Calculations on the (100) surface of ZrTa2 (I4/mmm) (5.0 Å film) with WC yield an electron work function of 3.0 eV.
Calculations on a (0001)-oriented slab of Sb (about 15 Å thick, with Bi for the outermost Sb) with DFT-HSE06 (remark: doubtful: the step to a band edge, which was taken from another method's bands, may not hold here) yield an electron work function of 4.0 eV.
In the lab, InP (F-43m) shows a work function of 4.8 eV. With DFT-PBE, we obtain for the (001) surface of rock-salt InP (Fm-3m) (5.5 Å film) an electron work function of 5.0 eV.
Calculations on the (10-10) surface of Nb2CN (P-3m1) (5.2 Å film) with DFT-PBE yield an electron work function of 3.5 eV.
Calculations on the NbP(11-20) surface (P-6m2) (9.9 Å film) with MS2 yield an electron work function of 4.1 eV.
With AM05, we obtain for the (11-20) surface of InCu2Sb (P-6m2) (8.4 Å film) an electron work function of 4.3 eV.
With DFT (LDA), we obtain for the (100) surface of C11b Cr2Al (I4/mmm) (7.3 Å film) (remark: doubtful) an electron work function of 3.8 eV.
Calculations on the CrMnTe2(11-20) surface (R3m) (4.4 Å film) with DFT-PBE yield an electron work function of 4.5 eV.
Experimentally, Pr2O3 (phase not stated) has a work function of 2.8 eV (apparent (Richardson) work function, thermionic emission). With DFT-PBEsol, we obtain for the (0001) surface of Pr2O3 (P-3m1) (5.9 Å film) an electron work function of 3.2 eV.
With vdW-DF-cx, we obtain for the Ti2GaAl(110) surface (Pmmm) (6.9 Å film) an electron work function of 4.1 eV.
Calculations on the HfTiC(11-20) surface (R3m) (7.9 Å film) with DFT (LDA) yield an electron work function of 3.4 eV.
Calculations on an ultrathin sheet of In2AsBi (P4mm) (3 layers) with DFT-r2SCAN (remark: doubtful) yield an electron work function of 4.2 eV.
Calculations on the NiPt(11-20) surface (R-3m) (8.0 Å film) with DFT-PBEsol yield an electron work function of 5.1 eV.
With DFT (LDA), we obtain for the ScTiN2(010) surface (Pmmn) (6.6 Å film) an electron work function of 3.1 eV.
When HfN (Fm-3m) is measured, the work function is 3.7 eV. Calculations on the HfN(10-10) surface (P63/mmc) (10.8 Å film) with DFT-PBEsol yield an electron work function of 3.8 eV.
As measured, Zr (P63/mmc) has a work function of 4.13 eV (compact iodide-process wire after prolonged annealing, thermionic emission). With DFT-r2SCAN, we obtain for the α-Zr(10-10) surface (P63/mmc) (11.0 Å film) an electron work function of 3.8 eV.